First-principles data

## Pd3Au3Cu2 (Immm), (100) surface, 9.8 Å film
r²SCAN+SOC results
DOS within ~0.2 eV of E_F: 0.450 states/eV per atom